With r²SCAN+U, we obtain for the neutral O vacancy (Vac_O) in Mn2V3O8 (space group Pca21) (at the O-rich extreme) an energy of formation of 3.80 eV. With r²SCAN+rVV10, we obtain for the ThTaGe2(102) surface (space group Pnma) a surface energy σ of 1.63 J/m2. Calculations on In3VO6 (space group Ia-3) with r2SCAN yield a compression modulus of 177 GPa. With r²SCAN+rVV10, we obtain for LaPdI (space group P-3m1) a magnetic moment of 0.00 μB/atom. With r²SCAN+U, we obtain for wolframite-type MnMoO4 (space group P2/c) an elongation of the equilibrium crystal shape of 1.126, an ECS flatness of 1.41, a dominant facet family's share of the equilibrium crystal shape (ECS) area of 26 %, a weighted surface energy of the Wulff shape of 0.65 J/m2, a formation energy at a particle size of 5 nm of -2.006 eV/atom and a sphericity (Wulff construction) of 0.90. With r2SCAN, we obtain for NaCu4Sb2 (space group R-3m) a cell volume per atom of 18.9 A^3/atom. With the study of adsorption in HSE06 (starting from r²SCAN's structures), we obtain for the AgZn2AlSe4(102) surface (space group I-42m) an energy of adsorption of CO from the Heyd–Scuseria–Ernzerhof (HSE06) functional of -0.46 eV. With r2SCAN, we obtain for L12 Zr3In a ΔEf of -0.30 eV/atom. With HSE06, we obtain for AgZn2GaO4 (space group Pmn21) a calculated band gap of 2.02 eV. With r2SCAN, we obtain for the ScVO4(010) surface (space group P2/c) an IP of 7.94 eV. With r2SCAN, we obtain for the Sc4ZnS2(011) surface (space group Cmcm) a surface energy σ of 1.22 J/m2. With the study of a defect (r²SCAN, against HSE06's band edges), we obtain for P at the S position (P_S) in Ag2HgSiSeS3 (space group Cm) a defect formation energy for a midgap Fermi level, minimized over the allowed atomic chemical potentials of 0.99 eV and an E_form (lowest-energy defect site, midgap EF, growth conditions favouring the defect) of 0.84 eV. With r²SCAN+rVV10, we obtain for Mg23Zn8WTe32 (space group P-42m) a ΔEf of -0.80 eV/atom. Calculations on Pd2Pt3 (space group I4/mmm) with r2SCAN yield a compression modulus of 231 GPa. Calculations on Cu3Cl4 (space group I-42m) with r2SCAN yield a magnetic moment of 0.14 μB/atom. Calculations on YHf3O (space group Pm-3m) with r2SCAN yield a mass per unit volume of 10.99 g cm⁻³, an E_hull (compound itself excluded from the hull) of 385 meV per atom, an E_coh of 6.12 eV/atom and a total DOS at the Fermi energy of 0.94 per eV per atom. With r²SCAN+rVV10, we obtain for the neutral Sn vacancy (V_Sn) in K2Sn2S3 (space group I213) a ΔM_tot per vacancy of 0.00 μ_B. Calculations on BaTa2O6 (space group Pbam) with r2SCAN yield a magnetic moment of 0.00 μB/atom. Calculations on Li2TiVO5 (space group P4/nmm) with the spin-polarised Bethe-Salpeter equation (on G0W0's levels from HSE06) yield an Edd (lowest exciton, BSE) of 1.20 eV. Calculations on Ti6ON2 (space group Pnnm) with r2SCAN yield a compression modulus of 205 GPa. Calculations on Ag7AuAl8O16 (space group P-6m2) with HSE06 yield a calculated band gap with SOC of 2.36 eV, a mass per unit volume of 6.69 g cm⁻³ and an E_hull (compound itself excluded from the hull) of -1 meV per atom. With r²SCAN+rVV10, against HSE06's band edges, we obtain for interstitial H (H_i) in Ag2HgSiTeS3 (space group Cm) a deepest defect level measured from the nearest band edge of 0.34 eV, a donor level below the CBM of 0.34 eV, an acceptor ionization energy of 0.76 eV and a formation energy of H_i⁺ at the VBM of 0.70 eV. With r2SCAN, we obtain for Ag2Ti4O9 (space group C2/m) (remark: without LO-TO splitting) a top zone-centre optical mode of 953 cm-1. Calculations on Y4ZrN5 (space group Immm) with r2SCAN (remark: 100% if the elements aren't told apart) yield a dominant facet family's share of the equilibrium crystal shape (ECS) area of 66 %. Calculations on Pb2O3 (space group P21/c) with r2SCAN yield an elongation of the equilibrium crystal shape of 1.34, an ECS flatness of 1.12, a dominant facet family's share of the equilibrium crystal shape (ECS) area of 35 %, a weighted surface energy of the Wulff shape of 0.522 J/m2, a formation energy at a particle size of 5 nm of -1.027 eV/atom and a sphericity (Wulff construction) of 0.88. Calculations on Sr3WO6 (space group Cc) with HSE06 yield a calculated min. direct gap of 4.67 eV, a calculated band gap with SOC of 4.61 eV, a mass per unit volume of 6.29 g cm⁻³ and an E_hull (compound itself excluded from the hull) of -34 meV per atom. With PBE0, we obtain for Ca7ZnF16 (space group Fm-3m) a cell volume per atom of 13.2 A^3/atom. With an optimally tuned hybrid (PBE-based, with a spin-orbit correction), we obtain for double perovskite Cs2BiCuCl6 (space group Fm-3m) a calculated optimally tuned hybrid-functional separation between the lowest direct gap and the fundamental gap of 0.56 eV. Calculations on YRh2Si2 (space group I4/mmm) with r2SCAN yield a ΔEf of -1.19 eV/atom. Calculations on the S vacancy (V_S) in Mg2ZnSeS2 (space group Cmc21) with the study of a defect in DD-RSH-CAM (with r²SCAN's lattice and size correction) yield a defect acceptor level above the VBM (DD-RSH-CAM) of 4.42 eV, a distance of the deepest charge transition level from the closer band edge, calculated with DD-RSH-CAM of 2.09 eV and a DD-RSH-CAM depth of the anion-vacancy donor level below the CBM of 2.09 eV. Calculations on SiAs2Se4 (space group Cm) with rev-vdW-DF2 yield a mass per unit volume of 5.23 g cm⁻³ and an E_hull (compound itself excluded from the hull) of 139 meV per atom. Calculations on NdNiGa (space group Pnma) with r2SCAN yield a shear modulus μ of 32 GPa and a Young's modulus E of 86 GPa.